Calculated properties

Compound, Space group, Case, Functional, Remark, Result
antiperovskite La3InO, Pm-3m, "(111) surface, ending in half a plane of O over La3In", r2SCAN+rVV10, -, work function Φ 3.26 eV
Ca2BiGaO6 (calcium bismuth gallium oxide), P2_1/c, "point defect H_i, in equilibrium with the competing phases the host would decompose into", r2SCAN with HSE06 band edges, further charges may be stable, formation energy E_f of the defect with charge +1 for a Fermi level at the top of the valence band -1.05 eV; formation energy E_f of the defect with charge -1 for a Fermi level at the top of the valence band 4.86 eV
sodium triselenide, Pnma, self-trapped electron, r2SCAN, -, self-trapping energy 0.23 eV
Cd2OS(001), I-42d, terminated by a half layer of Cd over OS, r2SCAN, -, Δz of surface Cd (positive away from the slab center) -0.95 angstrom